| compound | symmetry | system | theory | remark | highest Γ-point phonon frequency [1/cm] |
|---|---|---|---|---|---|
| monoclinic BiBr₃ | C2/m | - | rVV10 | without LO-TO splitting | 158 |
| tetragonal In₂SSn | I4̄2d | -0.75% biaxial strain parallel to (001) | DFT-r2SCAN | without LO-TO splitting | 226 |
| Na2Au2SnPbO4 | C2 | - | DFT-PBEsol | without LO-TO splitting | 564 |
| Zn2Cd2SeTe3 | Amm2 | - | PET-MAD-S 1.6 (machine-learned potential) | without LO-TO splitting | 185 |